At the r2SCAN+U level, Fr2NaCeI6 (Fm-3m) shows a fully spin-polarised energy range at the top of the valence band of 0.55 eV and an opposite-spin conduction band edge above the CBM of 0.91 eV. According to r²SCAN, Ta8Co (I4/mmm) has a maximum ρλ over the transport axes of 13.6 ×10⁻¹⁶ Ω m² and a transport spin polarisation of -14 %. At the HSE level, Cs2RbMn2Cl7 (I4/mmm) shows a largest sphere-integrated Mn moment magnitude of 4.46 μB. At the r²SCAN level, LiZnGaF6 (P42nm) shows an in-plane (ab) hole effective mass of 2.1 m0. At the r²SCAN level, YSc4 (I4/mmm) shows a density of states at the Fermi energy of 1.11 per eV per atom. According to r²SCAN, PdAu2 (C2/m) has an elastic stiffness C46 of -19.3 GPa. At the r2SCAN+rVV10 level, C32H22As2N4O2 (P-1) shows a n(C 2p) per atom summed over filled states of 2.9, a band center ε_2p − E_VBM of occupied C states of -4.47 eV, a n(H 1s) per atom summed over filled states of 0.7, a band center ε_1s − E_VBM of occupied H states of -5.53 eV, a n(As 4s) per atom summed over filled states of 0.9 and a band center ε_4s − E_VBM of occupied As states of -10.57 eV. According to r²SCAN, Sc9In2Ga (P4/mmm) has a nearest-neighbour bond length d(Sc–Ga) of 3.11 angstrom, a dNN(Sc–Sc) of 3.11 angstrom and a nearest-neighbour bond length d(Sc–In) of 3.17 angstrom.